Crystal  Space group  Functional  Result
orthorhombic Al$_{2}$B$_{3}$N$_{4}$P  #44  DFT-PBE  K$_{0}$ 227 GPa
hexagonal NbSSe  #186  DFT (LDA)  V/N 20 Å³ per atom